According to transition-state theory on optB88-vdW//r²SCAN+rVV10 (no better than guessing on published processes), the initial uptake of tetraisopropoxohafnium after the inhibitor acetic acid (100 Pa; a layer with a one-molecule gap in each cell wherever it stays) on bare W(110) surface versus an amorphous Si₃N₄ surface with 4.3 NH₂ per nm² and 4.3 NH per nm² (precursor supplied at 10 Pa) (remark: r2SCAN+rVV10 missed its lab check on sticking probabilities; first steps on ideal surfaces, not a film's selectivity; one patch of a glass that a learned potential made; the slab has a lower form; this approach missed its lab check on selectivity; uptake on W(110) is rough) has a log10 of the ratio of the uptake rate on W(110) to that on Si₃N₄ at 250 °C of -20.0 and a log10 of the ratio of the uptake rate on W(110) to that on Si₃N₄ at 350 °C of -16.8.